| Compound | Space group | System | Method | Remark | Result |
|---|---|---|---|---|---|
| intermediate of the gas-phase addition Ta((CH3)3CN)(N(CH3)2)3 + BCl3 → Ta(BCl2NC(CH3)3)(N(CH3)2)3Cl | - | in the singlet state, with the new bonds and those yet to be cleaved | PBE0-D3(BJ)//ωB97X-D3(BJ) | not checked against measurements | H(298 K) − ΣH(free reactants, 298 K) -151.6 kJ mol⁻¹ |
| diamond cubic Si | Fd-3m | B on Si's site next to Pt on Si's site, in its lowest form at each charge | DFT-HSE06 | - | relaxation volume for q = -1, EF at the VBM -22.0 Å^3; charge-state -1 relaxation volume, Fermi level pinned to the conduction band edge -19.2 Å^3; dΔE_f/dε for (001) in-plane biaxial strain (positive in tension), q = -1, εF = 0 at the VBM 169 meV/%; rate of change of the formation energy with uniaxial-stress tensile strain along [110], q = -1, Fermi energy at the valence band edge, lowest value over orientations 27 meV/%; maximum strain derivative of the defect formation energy over orientations, uniaxial tension along [110], charge state -1, Fermi level at the VBM 131 meV/% |
| beta-Ga2O3 | C2/m | Li on Ga's site next to Sn on Ga's site, charge +1, spin 1, on the Ga site with 4 O at a mean 1.84 Å and the Ga site with 6 O at a mean 2.00 Å, about Cs symmetry, nucleus: Sn with 6 O at 2.01 to 2.12 Å, part of the defect, 4.49 Å from the atom with the most spin | PBEsol on HSE06 geometries | - | Voronoi atomic spin population ρ 0.000 electrons |
| 4H-SiC | P63mc | Cl on C's site next to P on C's site, 4H polytype, charge 0, Cs symmetry, local vibrational mode: the 3rd highest of 3, in a phonon gap | HSE06 at r²SCAN's lattice | its lab check passed, but had no case like this | harmonic frequency 651 1/cm |
| zinc-blende gallium arsenide | - | pair made of zinc at the gallium position and a vacant arsenic site, charge +1, spin 1/2, about Cs symmetry, nucleus: As with 4 Ga at 2.45 to 2.47 Å, 2.45 Å from the atom with the most spin | DFT-HSE06 | this charge is never the stable one | quadrupole coupling constant e²qQ/h of ⁷⁵As 20.7 MHz; EFG asymmetry (Vxx − Vyy)/Vzz 0.58; Voronoi atomic spin population ρ 0.046 electrons; atomic s spin population ρs (PAW sphere) 0.002 electrons; l = 1 component of the spin population in the atom's PAW sphere 0.019 electrons; Nd↑ − Nd↓ in the atom's PAW sphere 0.002 electrons |
| clean tantalum (110) surface | - | reaction F* + SiF3* → SiF4 (ligand's removal by a reducing agent's fragment; following SiF4 → SiF3* + F*; the grafted Si is bonded to three Ta of the surface), surface supercell of 1.23 nm² | rev-vdW-DF2//r²SCAN+rVV10 | not checked against measurements; its electronic state is in doubt; other bonds change too | ΔE‡_rev (adsorbed products) 0.85 eV |
| gaseous Co(OH) | - | name: hydroxocobalt | binary-encounter-Bethe (BEB) theory on G0W0 levels//ωB97X-D3(BJ) | not checked against measurements; spin-contaminated | total electron-impact ionization cross section at 50 eV 5.86 Å²; total electron-impact ionization cross section at 70 eV 6.43 Å²; total electron-impact ionization cross section at 100 eV 6.65 Å²; total electron-impact ionization cross section at 200 eV 6.02 Å²; total electron-impact ionization cross section at 500 eV 4.06 Å²; total electron-impact ionization cross section at 1000 eV 2.62 Å² |
| amorphous 1:1:4 indium-gallium-zinc oxide | - | Zn atom (bonded to 4 O; 3.13 Å from the defect) at an O vacancy holding one H (charge -1; as H on metal; the missing O was bonded to 1 Ga and 2 Zn; nearest metals Ga at 1.6 Å, Zn at 1.7 Å, Zn at 2.3 Å, Zn at 3.1 Å and Zn at 3.2 Å) | DFT-r2SCAN | such values missed their lab check; a learned potential made the glass; metals trap two of the electrons, and in HSE06 such forms are almost never as stable as charge +1 | ⁶⁷Zn NQCC (C_Q) 44.3 MHz; electric-field-gradient (EFG) asymmetry η 0.13 |
| bulk InF3 | R-3c | etch reaction InF3(s) + DME(g) → InF3(DME)(g) (DME = 1,2-dimethoxyethane) | HSE06-D3(BJ)//r²SCAN+rVV10 | only r2SCAN+rVV10 has a lab check's verdict | overall reaction energy per atom removed 1.77 eV |
| tetragonal titanium aluminide | P4/mmm | L1₀ lattice, sheared in the [1-10] direction on the (111) plane, remaining stresses relaxed | DFT-r2SCAN | run without spin, though a magnetic state lies lower at the highest stress | shear-induced dilatation at 1.4% shear strain 0.0 %; shear-induced dilatation at 3.5% shear strain 0.0 %; shear-induced dilatation at 7% shear strain 0.0 %; shear-induced dilatation at 10.5% shear strain 0.1 %; shear-induced dilatation at 14% shear strain 0.2 %; shear-induced dilatation at 17.5% shear strain 0.4 % |
| amorphous InGaZnO4 surface with 6.9 OH groups per nm² | - | band of the Si-H stretch of SiH3 bonded to O (the 2nd highest in wavenumber of 3 such; one mode per cell) at the reacting site before the step O-H* + O-SiH3* → (O)2SiH2* + H2 (earlier: SiH3(NiPr2) binds at O-H and loses NiPr2 as HNiPr2), simulation cell of 1.2 nm² | DFT-PBEsol | one small patch, and a learned potential made the glass | mean length of the bonds involved in the stretch 1.504 Å |
| the reaction Hf(NH2)Cl2* → Hf(HCl)(NH)Cl* on Hf/N-terminated HfN(100) | - | - | rev-vdW-DF2 | this method puts whole depositions too far uphill | reaction energy with each species adsorbed separately 2.15 eV |
| solid GaF3 | R-3c | etch reaction GaF3(s) + 3 CF3COOH(g) → Ga(CF3COO)3(g) + 3 HF(g) | r²SCAN+rVV10 | - | overall reaction energy per atom removed 2.37 eV |
| otherwise H-saturated Ge(001)(2×1) | - | reaction Si2H6(g) → SiH3* + SiH3* (dissociative adsorption; SiH3 goes to the Ge atom and SiH3 to the Sn atom) at neighbouring atoms of two dimers in one row (bare Ge and bare Sn), surface supercell of 2.56 nm² | RPBE//r²SCAN+rVV10 | r2SCAN+rVV10 missed its lab check on barriers; a lower path may exist | activation barrier relative to the adsorbed state 0.75 eV; transition-state energy relative to the separated reactants 0.97 eV; barrier for the reverse reaction 2.04 eV; effective energy barrier (largest climb from any state to any later state on the path) 0.97 eV |
| C_Si–H complex near the interface between SiO2 and the polar faces of 4H-SiC | - | at a depth of 1.4 Å in 4H-SiC, measured from interface 2 between its C face (000-1) and SiO2 | DFT-r2SCAN | one site in one model; includes a wider rearrangement of the stack; not checked against measurements | energy required to remove the bound H as a free atom when the Fermi level lies at the 4H-SiC valence band maximum (VBM) 2.66 eV |
| Al(C2H5)2Cp adsorbed on Al-terminated NiAl(100) | - | - | detailed balance with unit sticking on rev-vdW-DF2 | this method missed its lab check on binding energies; an adsorbate's ring lies on the surface, and has nearly left its metal | lg(k_des/s⁻¹) at T = 200 °C -11.0; lg(k_des/s⁻¹) at T = 300 °C -5.5; lg(k_des/s⁻¹) at T = 400 °C -1.7 |
| trigonal hafnium diselenide | P-3m1 | (10-10) slab, 1T polytype, 16.2 Å slab, relaxed in the 1×1 cell, cut between atomic planes 1.08 Å apart, with Se outermost on both sides, for the Se atom 2.36 Å below the outermost atom | r²SCAN+rVV10 | - | outward displacement from the ideal bulk position 0.05 Å; lateral displacement relative to the bulk-terminated position 0.10 Å; Bader effective charge Q -1.04 e; closest Se-Hf contact 2.635 Å |
| gas-phase abstraction reaction of IrH(CO)4 with NH2 to give Ir(CO)4 and NH3 | - | - | ωB97M-V//ωB97X-D3(BJ) | this method missed its lab check on transition metals' reaction enthalpies; strong spin-orbit coupling is left out | molar reaction enthalpy ΔrH at T = 298 K -134.4 kJ mol⁻¹; ΔrG(100 °C, 1 bar) -133.3 kJ mol⁻¹; ΔrG(200 °C, 1 bar) -132.8 kJ mol⁻¹; ΔrG(300 °C, 1 bar) -132.1 kJ mol⁻¹; ΔrG(400 °C, 1 bar) -131.4 kJ mol⁻¹ |
| a-GaZnO (Ga:Zn = 1:2) | - | Zn atom (bonded to 4 O; to 5 O without the defect; 3.98 Å from the defect) at an O vacancy holding two H (charge 0; as two H on metals; the missing O was bonded to 1 Ga and 3 Zn; nearest metals Zn at 2.0 Å, Ga at 2.2 Å, Zn at 2.3 Å, Zn at 2.3 Å and Ga at 3.3 Å) | DFT-r2SCAN | not checked against measurements; a learned potential made the glass; with the core hole its sign may differ | initial-state Zn 1s core-level binding energy shift relative to the Zn average in the defect-free film 0.17 eV; ΔEB(Zn 1s, initial state) with respect to the same site in the defect-free cell -0.02 eV |
| the reaction Al(C2H5)2(Cp)* → Al(C2H5)(Cp)* + C2H5* on Al-terminated θ-CuAl2(001) | - | - | harmonic transition-state theory on r²SCAN+rVV10//rev-vdW-DF2 | the same calculation in rev-vdW-DF2 missed its lab check on barriers; an adsorbate's ring lies on the surface, and has nearly left its metal | decadic logarithm of the forward rate coefficient in s⁻¹ at 200 °C 9.8; decadic logarithm of the forward rate coefficient in s⁻¹ at 300 °C 10.3; decadic logarithm of the forward rate coefficient in s⁻¹ at 400 °C 10.7 |
| Nb2O5 (amorphous) | - | one Kr atom, at one cell's bottleneck, in a ring of 7 Nb and 7 O atoms, centred 1.97 Å from the nearest atom of the undisturbed glass, closest contact Kr to O 2.72 Å | PBE0-D3(BJ) on r²SCAN+rVV10 geometries | not checked against measurements; a learned potential made the glass; bonds of the glass change | permeation energy barrier ΔE_perm (top of the easiest pathway through the glass, with the free gas as zero) 3.15 eV; activation energy for diffusion, from the most stable site to the top of the easiest path through the glass 2.56 eV |
| polar o-Hf0.5Zr0.5O2 with 12.5% of the cations replaced by Sc and 3.12% of the O sites left vacant as compensation | - | Hf14Zr14Sc4O62 SQS supercell, one configuration, matched to the polar phase's (001) plane at 0% biaxial strain, own lowest-energy orientation | r²SCAN+rVV10 | not checked against measurements | min(apc, bpc, cpc) 5.044 Å; length of the middle pseudocubic axis 5.084 Å; longest pseudocubic lattice parameter 5.216 Å |
| amorphous In-Ga oxide (In:Ga = 1:2) | - | Ga atom (bonded to 4 O; 3.89 Å from the defect) at interstitial H (charge +1; as a hydroxyl; nearest metals Ga at 2.3 Å, In at 2.6 Å, In at 2.6 Å, Ga at 2.7 Å and Ga at 2.7 Å) | DFT-r2SCAN | not checked against measurements; a learned potential made the glass; without the cell's charged background, about 0.2 eV higher per unit of positive charge; with the core hole its sign may differ | initial-state Ga 1s core-level binding energy shift relative to the Ga average in the defect-free film 0.20 eV; ΔEB(Ga 1s, initial state) with respect to the same site in the defect-free cell 0.01 eV |
| tetragonal TiAlN2 | I41/amd | S bound to the Ti vacancy | r²SCAN+rVV10 on rescaled r²SCAN geometries | not checked against measurements; the small cell strains the interstitial, raising its energy; the lone vacancy reconstructs, with one Al atom moved from its own site to a site of Ti | log₁₀(N_vac/N_host) for a trapped S fraction of 0.5 at T = 100 °C -20.1; log₁₀(N_vac/N_host) for a trapped S fraction of 0.5 at T = 400 °C -11.1; log₁₀(N_vac/N_host) for a trapped S fraction of 0.5 at T = 800 °C -6.9 |